We ran HSEsol on Ag4I3Cl [Pm-3m] (remark: doubtful: it includes the strain energy of another functional's geometry) and found that its enthalpy of mixing ΔH_mix from the Fm-3m end members AgCl and AgI is 18.90 meV/atom.